reaction Sc(Me-amd)3(g) + SiH4(g) → ScSi(s) + 3 C2H4(g) + 6 HCN(g) + 13/2 H2(g), Me-amd: N,N'-dimethylacetamidinate by RPBE//rev-vdW-DF2 (remark: this method missed its lab check, putting depositions too far uphill) => ΔE_rxn (electronic) 11.93 eV, Gibbs free energy of reaction at 200 °C and 1 bar partial pressure of each gas 1.14 eV, Gibbs free energy of reaction at 300 °C and 1 bar partial pressure of each gas -0.75 eV, Gibbs free energy of reaction at 400 °C and 1 bar partial pressure of each gas -2.65 eV
Ti–N bond breaking by OH⁻(aq) in the TiF3-NH2 cluster model of an oxidized Ti nitride surface, extra explicit H2O: 3, etchant: 1 mol/L, reaction type: hydrolysis by LC-ωPBE-D3(BJ)/SMD//B3LYP-D4 (remark: this method missed its lab check; includes the metal's uptake of water; the metal may hold too few waters) => ΔG_RC relative to isolated reactants (T = 25 °C) -148.5 kJ mol⁻¹, free energy change from the separate reactants to the Ti-N bond-breaking transition state at 25 °C -116.4 kJ mol⁻¹, relative free energy of the product complex (PC) at 25 °C, with the sum of the isolated reactants set to zero -138.8 kJ mol⁻¹